Calculated properties

cubic Ag₃Ga (space group Pm3̄m), Si_Ga, substituted fraction x = 1/8
functional: PBEsol
remark: doubtful
substitution energy: 0.60 eV